DFT results

Al4TaTi (space group Imma) / DFT (PBEsol) / lattice constant a: 3.931 Å / lattice constant b: 3.933 Å / lattice constant c: 24.36 Å / density: 5.939 g/cm³ / mean distance to the nearest neighbour: 2.708 Å / shortest distance from Ta to its first shell of neighbours: 2.726 Å
In3PAsSb (space group Imm2) / DFT (r2SCAN) / volume: 30 Å³/atom
CaLi2GeO4 (space group I-42m), under biaxial strain of -1.5% in the (001) plane / DFT (PBEsol) / static permittivity: 9
TiBaO2S (space group P4/mmm), at 5 gigapascals / DFT (PBEsol) / lattice constant a: 4.044 Å / lattice constant c: 4.678 Å / density: 5.410 g/cm³ / mean distance to the nearest neighbour: 2.253 Å / shortest distance from O to its first shell of neighbours: 2.022 Å / longest distance from O to its first shell of neighbours: 2.022 Å
TaFeSr2O6 (space group P4/mmm), +1.5% [100] uniaxial strain, lateral dimensions fixed / MACE-MPA-0 (machine-learned potential) / energy relative to the unstrained cell: 2.607 meV/atom / uniaxial stress, positive in tension: 4.134 GPa
Zr2Se3Te (space group P-3m1) / r2SCAN+D3(BJ) / calculated band gap: 0.0 eV
Co6MoTa (space group P4/mmm) / DFT (PBEsol) (remark: doubtful: it includes the strain energy of another functional's geometry) / energy of formation: -0.2 eV/atom
CoPtSi (space group Pm), using the PtPdSi cell parameters / DFT (r2SCAN) / net moment: 0.4 μB/atom
AlY2N3 (space group P6_3mc), using the In2AlN3 cell parameters / DFT (PBEsol) / shear modulus (Hill average): 14.37 GPa / Young's modulus (Hill average): 42.06 GPa / elastic constant C11: 226.3 GPa / elastic constant C12: 163.7 GPa / elastic constant C13: 173.1 GPa
AlVHf3Si3 (space group Pm) / DFT (PBEsol) / shortest distance from V to its first shell of neighbours: 2.540 Å / longest distance from V to its first shell of neighbours: 2.792 Å
ZnTlY3P4 (space group P-43m), under biaxial strain of +1.6% in the (001) plane / WC / volume: 30 Å³/atom
RuTiSr2O6 (space group P4/mbm) / DFT (r2SCAN) / calculated band gap: 0.0 eV